HSE06@PBE predicts that the NaLaTe2 (10-10) surface (R-3m, rhombohedral) (t_film = 4.0 Å) has an electron affinity of 3.1 eV.

DFT (LDA) predicts that the magnesium silicon nitride (11-20) surface (R-3m, rhombohedral) (t_film = 4.2 Å) has an electron affinity of 3.8 eV.

HSE06@PBE predicts that the ordered Ge0.5Sn0.5O2 (100) surface (Cmmm, orthorhombic) (t_film = 13.1 Å) has an electron affinity of 7.2 eV.

DFT-PBE gives a (110) film of LiZnP (about 14 Å thick, with Ag for the outermost Li) an electron affinity of 4.0 eV.

PW91 gives the antifluorite dipotassium monosulfide (111) surface (t_film = 8.6 Å) an electron affinity of 1.3 eV.

PBE0@PBE predicts that the (110) surface of MgZnO2 (P4/mmm) (8.6 Å film) has an electron affinity of 2.8 eV.

HSE06@PBE gives the HInO2 (100) surface (Pmn2_1, orthorhombic) (t_film = 10.0 Å) an electron affinity of 4.8 eV.

hybrid DFT (HSE06) gives a sheet of SnSb2Te4 (under +1% of biaxial strain in its plane) an electron affinity of 4.3 eV.

hybrid DFT (HSE06) predicts that the β-quartz beryllium difluoride (10-11) surface (t_film = 10.0 Å) has an electron affinity of 2.1 eV.

DFT-PBE predicts that the (010) surface of monoclinic NaOH (P21/m) (5.1 Å film) has an electron affinity of 1.6 eV.

hybrid DFT (HSE06) predicts that the (11-20) surface of Be3ZnS2Se2 (R3m) (3.6 Å film) has an electron affinity of 2.3 eV.

optB88-vdW gives the (100) surface of GeSi3 (P2/m) (19.2 Å film, hydrogen-capped) an electron affinity of 4.1 eV.